Computed values

## Ag<sub>2</sub>ScGaS<sub>4</sub> (silver scandium gallium sulfide) (No. 121)
CAM-B3LYP results
calculated band gap: 5.29 eV

## monoclinic gadolinium sesquioxide (No. 12)
DFT (PBEsol) results
magnetization M: 2.80 μB/atom

## Zr-Pd-In compound Zr<sub>3</sub>Pd<sub>4</sub>In<sub>2</sub> (No. 164)
DFT (PBEsol) results
cell volume per atom: 17.9 Å3/atom

## MgTcF<sub>6</sub> (magnesium technetium fluoride) (No. 148)
PET-MAD-S 1.6 (machine-learned potential) results
lowest ω<sub>opt</sub>(Γ) (< 0 if imaginary): 108.2 cm-1